First-principles data

Au_Zr in monoclinic ZrO₂ (P2₁/c, No. 14) (charge 0, spin 1/2, about C1 symmetry, nucleus: Zr with 7 O at 2.05 to 2.29 Å, 2.12 Å from the atom with the most spin) was studied in r2SCAN on HSE06 geometries (remark: this charge is never the stable one; the isotropic part lacks core polarization; in a test radical the isotropic part was over 25% off the all-electron value), where its axial hyperfine parameter b of ⁹¹Zr (defined by A∥ = a + 2b) equals 0.62 MHz.